First-principles data

crystal; space group; system; theory; remark; result
rock-salt chromium(III) nitride; No. 225; Hf at the Cr position, x_Hf = 12.5%; GGA-PBEsol; "not the ground state; doubtful"; "lattice parameter along the a axis 4.154 Å; average distance from the dopant site to its 6 nearest neighbors 2.139 Å; lattice volume change on a per-atom basis 7.715 %"
hexagonal InZr2N; No. 194; Sn at the In position, substituted fraction x = 1/8; r2SCAN meta-GGA; -; DOS within ~0.4 eV of EF 0.389 states/eV per atom
tetragonal ScMg5Ca4; No. 123; -; MACE-MPA-0 (machine-learned potential); -; "GH 16.55 GPa; Young's modulus (Voigt–Reuss–Hill average) 41.42 GPa; elastic constant C11 38.67 GPa; elastic constant C12 21.44 GPa; elastic constant C13 23.07 GPa; elastic constant C33 37.64 GPa"
ScSCl; Pmmn; sheet, 3 layers; TPSS; -; ionization energy 6.8 eV